When orthorhombic ScReB2 (scandium rhenium boride) [Pnma, orthorhombic] is calculated with r2SCAN meta-GGA, the bulk modulus B is 237 GPa.
When hexagonal LuCrC2 (lutetium chromium carbide) [P6_3/mmc, hexagonal] is calculated with r2SCAN meta-GGA, the bulk modulus B is 175 GPa.
When La5DyAl2 [Amm2] is calculated with DFT (PBEsol), the bulk modulus B is 44 GPa.
When trigonal barium zincate [P3_121, trigonal] is calculated with r2SCAN meta-GGA, the bulk modulus B is 93 GPa.
When β-zirconium monosilicide is calculated with r2SCAN meta-GGA, the bulk modulus B is 150 GPa.
We ran r2SCAN meta-GGA on orthorhombic CsRb(OCN)2 [Pma2, orthorhombic] and found that its bulk modulus B is 20 GPa.
When Na2HgSiS4 [I-4] is calculated with r²SCAN+rVV10, the bulk modulus B is 34 GPa.
We ran r2SCAN meta-GGA on Co4BeGaSi2 [R-3m] and found that its bulk modulus B is 227 GPa.
Experiment gives SiO2 (amorphous) a bulk modulus of 36 GPa (adiabatic). We ran r2SCAN meta-GGA on tetragonal silica [I-42d, tetragonal] and found that its bulk modulus B is 26 GPa.
We ran r2SCAN meta-GGA on monoclinic NaAu(SH)2 [C2, monoclinic] and found that its bulk modulus B is 15 GPa.
When cubic LuSF [P2_13, cubic] is calculated with r2SCAN meta-GGA, the bulk modulus B is 91 GPa.
We ran r2SCAN meta-GGA on rhombohedral MgThN2 (magnesium thorium nitride) [R-3m, rhombohedral] and found that its bulk modulus B is 133 GPa.